First-principles data

With ωB97X-D3(BJ), we obtain for the gas-phase abstraction Rh(acac)3 + OH → Rh(CH3C(O)CHC(CH2)O)(acac)2 + H2O (acac: acetylacetonate) a molar reaction entropy ΔrS at T = 298 K and p = 1 bar of 16.8 J/(mol K) and a zero-point energy correction to the reaction enthalpy of -1.4 kJ mol⁻¹.

With DD-PBE0, we obtain for H interstitial in amorphous Ga-Zn-O (Ga:Zn = 2:1) (remark: a learned potential made the glass; not checked against measurements; some of its traps are shallow in r2SCAN, and may ionise in a larger cell) a SD over sites of E(OH beside 2 trapped e⁻) − E(hydride) at q = -1 of 0.42 eV.

With r²SCAN, we obtain for interstitial H near the interface of monoclinic HfO2(001) on amorphous SiO2 (3.2 Å into the amorphous SiO2 from interface 2, bonded to 1 O at charge +1, bonded to 1 Si at charge -1, Fermi level at the VBM of monoclinic HfO2, against H2 molecules) (remark: one site in one model; its depth differs with its charge; not checked against measurements) a defect formation energy E_f for q = +1 of -2.85 eV and a defect formation energy E_f for q = -1 of 4.82 eV.

With B2GP-PLYP-D3(BJ)//ωB97X-D3(BJ), we obtain for the dissociative (e,2e) reaction of gas-phase TeOF₃ leading to neutral TeF₃ and the O⁺ ion (remark: not checked against measurements) a thermochemical threshold at 0 K of 16.47 eV.

Calculations on an interstitial O₂ molecule in a-InGaO with In:Ga = 2:1 (at a site beside a void where it rests at charge 0 as a triplet O2 molecule, with O bonded to no metal, and O bonded to no metal) with HSE (remark: a learned potential made the glass; not checked against measurements, and a related check on crystals missed; one site in one model) yield a charge-state transition level (2-/0) under the CBM of 0.05 eV, a charge-state transition level (-/0) under the CBM of 0.42 eV and a charge-state transition level (2-/-) under the CBM of -0.32 eV.

With r2SCAN-D4/SMD//B3LYP-D4 with 12 explicit outer waters, we obtain for [CoF₂(H₂O)₄]⁺ + F⁻ ⇌ [CoF₃(H₂O)₃] + H₂O in water (remark: the same calculation in ωB97M-V/SMD missed its lab check; the method's mean absolute error on like measurements is 1.9 log units) a log₁₀ K_bind (25 °C) of 2.0.

Calculations on (K, Ta) co-doped Ruddlesden-Popper Sr₂TiO₄ (2 K on Sr sites and 2 Ta on Ti sites per 4 formula units) (lowest arrangement found, stress-free, space group Cm) with GGA-PBEsol (remark: not checked against measurements; its symmetry isn't settled) yield a frequency of the lowest optical mode at Γ in the 28-atom cell without LO-TO splitting of 20 cm^-1 and a maximum zone-center optical frequency ω_max for the 28-atom cell excluding LO-TO splitting of 944 cm^-1.

Calculations on the aqueous oxidation of the Ge-H bond of GeF3-H by HO2⁻ (3 further explicit waters, etchant at 1 mol/L, multistep oxidation) with ωB97M-V/C-PCM//B3LYP-D4 (remark: this method missed its lab check) yield a Gibbs free energy of the fourth transition state (2 H transfers) relative to the separated reactants at 25 °C of -23.4 kJ mol⁻¹, a Gibbs free energy of the fourth intermediate (adduct) relative to the separated reactants at 25 °C of -24.7 kJ mol⁻¹ and a relative Gibbs energy of the post-reaction complex (25 °C, separated reactants as zero) of -477.4 kJ mol⁻¹.

Calculations on a silicon–antimony defect pair (Siᵢ–Sb_{Si}) in silicon (Si) (charge 0, spin 1/2, about Cs symmetry, nucleus: Si with 4 Si at 2.32 to 2.37 Å, 5.08 Å from the atom with the most spin, mean of 2 alike) with r2SCAN on HSE06 geometries (remark: the isotropic part lacks core polarization) yield an isotropic ²⁹Si hyperfine parameter A_iso of -45.5 MHz and a ²⁹Si dipolar hyperfine coupling T (A∥ = a_iso + 2T) of -3.46 MHz.

Calculations on the surface reaction Al(C₂H₅)₃I* + TiI₃* → Al(C₂H₅)₂I* + Ti(C₂H₅)I₃* on the Al-terminated γ-TiAl(110) surface with harmonic transition-state theory on rev-vdW-DF2 (remark: this method missed its lab check on barriers; the program warned about an electronic state; only an estimate, as no saddle converged) yield a log10 k_fwd (s⁻¹ per site, unit coverages) at 200 °C of 7.0, a log10 k_fwd (s⁻¹ per site, unit coverages) at 300 °C of 7.6, a log10 k_fwd (s⁻¹ per site, unit coverages) at 400 °C of 8.0 and a log10 of the site-normalized backward rate constant in s⁻¹ at unit coverages, 300 °C of 4.8.

Calculations on the AlF + NH₂ dissociation channel of the isolated AlF(NH₂) molecule with ωB97M-V//ωB97X-D3(BJ) (remark: not checked against measurements) yield a bond dissociation energy at 0 K of 2.15 eV.

Calculations on Mo(PF₃)₆ surface species on a Mo₃Si(110) slab with silicon termination with r2SCAN+rVV10//rev-vdW-DF2 (remark: the same calculation in rev-vdW-DF2 missed its lab check) yield an adsorption energy (negative values indicate binding) of -0.65 eV and a formation energy relative to Mo(s), HF(g), PH₃(g) and H₂(g) of -13.39 eV.